First-principles data

Compound, Space group, System, Theory, Remark, Result
Ga2In2S2TeSe, Pm, -, PBEsol, -, density 5.466 g/cm³; mean distance to the nearest neighbour 2.452 Å; lattice constant b 3.973 Å; lattice constant c 10.43 Å; β of the conventional cell 90.70 °; mean distance from Se to its 3 nearest neighbours 2.557 Å
CdAgLaAs2, P3m1, -, SCAN+rVV10, -, volume 23.8 Å³/atom
BiSnF5, C2/c, -, PBEsol, -, calculated smallest direct gap 2.889 eV
Rh2AuGe, P4/mmm, -, r2SCAN, without LO-TO splitting, top optical phonon 237 cm-1
R-niobium(V) oxide, C2/m, [010] axis strained uniaxially by +2%, TM, -, "energy relative to the unstrained cell 3.504 meV/atom; uniaxial stress, positive in tension 4.180 GPa"
Mg4Zn3O7, I4/mmm, -4.5% biaxial strain in the (001) plane, PBEsol, -, lowest optical phonon at the zone centre (negative if imaginary) 80.69 cm⁻¹
HfW2O8, C2/m, -, rVV10, doubtful, lattice constant a 10.35 Å; lattice constant b 5.925 Å; lattice constant c 5.753 Å
AlGa5P2As4, R3, [1-100] axis strained uniaxially by +3.6%, SevenNet-0 (machine-learned potential), -, "energy relative to the unstrained cell 7.260 meV/atom; uniaxial stress, positive in tension 2.848 GPa"